DFT results

Within optB88-vdW, chromium(III) sulfate (space group R-3) is found to have a ΔEf of -1.59 eV/atom. Experimentally, it has a formation enthalpy of -695.7 kcal/mol (298 K). Within r2SCANh, wurtzite BeO (space group P63mc) is found to have a ΔEf of -3.00 eV/atom. Measurements on it find a formation enthalpy of -142 kcal/mol. rutile-type zinc fluoride was studied in r2SCAN, where its static relative permittivity equals 7.3. Within r2SCAN+rVV10, zinc-blende beryllium sulfide (space group F-43m) is found to have an average volume per atom of 14.3 Å³/atom.